DFT results

formula & symmetry & system & functional & net magnetic moment [μB per atom] \\
\hline
cubic AgMnF₃ & Pm3̄m, No. 221 & on the lattice of AgZnF3 & SCAN & 1.0 \\